Simulation summary

near-interface C_O in a-SiO2/a-InGaZnO4 (model 2) (6.6 Å from interface 1 on the amorphous InGaZnO4 side) was studied in r²SCAN (remark: one site in one model; one charge is only metastable; the glass itself may hold the carrier; includes a wider rearrangement of the stack; the same calculation in HSE06 missed its lab check), where its transition level above valence band of amorphous InGaZnO4 (+2/+1) equals 1.70 eV and its transition level above valence band of amorphous InGaZnO4 (0/-1) equals 1.61 eV.